Simulation summary

r²SCAN gives Hf5In (space group Cmmm) a volume of 22.0 Å³ per atom. r2SCAN+U shifted to the HSE06 gap gives Cd2Ga3CrO8 (space group R-3m) a refractive index at long wavelengths of 1.97, an electronic permittivity of 3.89, a refractive index at 589 nm of 2.02, a birefringence at long wavelengths of 0.036, a birefringence at 589 nm of 0.041 and a Abbe number of 30. r2SCAN+rVV10 predicts that MgPtF6 (space group C2/m) has an energy above hull of 51 meV/atom, a cohesive energy of 4.05 eV/atom, a density of 5.68 g/cm³ and a formation energy with spin-orbit coupling of -2.414 eV/atom. r2SCAN+rVV10 gives Rb2BeSnTe4 (space group Fddd) a calculated least direct gap with spin-orbit coupling of 1.30 eV. r2SCAN+U+rVV10 shifted to the HSE06 gap gives CsNaMoBr6 (space group P312) a refractive index at long wavelengths of 1.90, an electronic permittivity of 3.61, a refractive index at 589 nm of 2.04, a birefringence at long wavelengths of 0.033, a birefringence at 589 nm of 0.194 and an onset of direct absorption at 1 per μm of 1.46 eV. HSE gives Rb3GdBr6 (space group C2) a calculated band gap of 5.60 eV. r²SCAN gives Mg4Zn2Ga5 (space group P2/m) an interband ε2 (0.5 eV) of 160, an interband ε2 (0.75 eV) of 88, an interband ε2 (1 eV) of 60, an interband ε2 (1.25 eV) of 44, an interband ε2 (1.5 eV) of 32 and an interband ε2 (2 eV) of 19. r2SCAN+rVV10 gives Cs4Dy3HoSe8 (space group R-3m) an electron density of states mass of 1.1 m_e, an effective density of conduction states at 300 K of 3e+19 per cm³, a distance to the next conduction band of 0.00 eV, a hole mass of 0.72 m_e, a hole density of states mass of 1.5 m_e and an effective density of valence states at 300 K of 4.6e+19 per cm³.